DFT results

## Al5P2As2Sb [R3m, no. 160]
GGA-PBEsol results
bulk modulus: 72 GPa

## GaInB3As5 [Cm, no. 8]
MACE-MPA-0 (machine-learned potential) results
bulk modulus: 77 GPa

## TaNb3W2Mo2 [I4mm, no. 107]
MACE-MPA-0 (machine-learned potential) results
bulk modulus: 269 GPa

## Cd2Mg2SSe3 [P3m1, no. 156]
MACE-MPA-0 (machine-learned potential) results
bulk modulus: 44 GPa

## LiLuTe2 [R-3m]
PET-MAD-S 1.6 (machine-learned potential) results
bulk modulus: 36 GPa

## W2IrNiCu2Al2 [P-4m2, no. 115]
PET-OMat-S (machine-learned potential) results
remark: doubtful: it relaxed to a cell whose proportions differ from the given one's by over 8%
bulk modulus: 197 GPa

## Nb4GaGeC2 [P-6m2, no. 187]
GGA-PBEsol results
bulk modulus: 198 GPa

## Nb4Ta3Mo2 [P-3m1, no. 164]
MACE-MPA-0 (machine-learned potential) results
bulk modulus: 205 GPa

## Mo2RuIr5Al4 [I4/mmm]
GGA-PBEsol results
bulk modulus: 272 GPa

## TaCoRh2 [P4/mmm, no. 123]
GGA-PBEsol results
bulk modulus: 285 GPa

## LuInSi2O7 [C2, no. 5]
GGA-PBEsol results
bulk modulus: 154 GPa

## TiSn2S3Se3 [P3m1]
HSE06+D3(BJ) results
bulk modulus: 44 GPa

## Ti2GaC [R-3m, no. 166]
GGA-PBEsol results
bulk modulus: 148 GPa

## TaCu2Al [P4/mmm]
DFT-LDA results
bulk modulus: 181 GPa

## B2NP [Pmc2_1, no. 26]
GAM results
bulk modulus: 219 GPa

## Mg3InN [Pm-3m, no. 221]
PET-OMAD-S (machine-learned potential) results
bulk modulus: 68 GPa